{"formula": "low-density amorphous structure of InGaZnO4 at 5.24 grams per cubic centimetre", "case": "O atom (bonded to 2 Ga and 2 Zn; 2.96 Å from the defect) at interstitial H (charge -1; as H on metal; nearest metals In at 1.7 Å, Ga at 2.7 Å, Zn at 3.0 Å, Zn at 3.3 Å and Ga at 3.5 Å)", "xc": "r²SCAN", "remark": "such values missed their lab check; a learned potential made the glass; usually not the lowest form at this charge", "quadrupole coupling C_Q of ¹⁷O [MHz]": -2.74, "field-gradient asymmetry η": 0.34}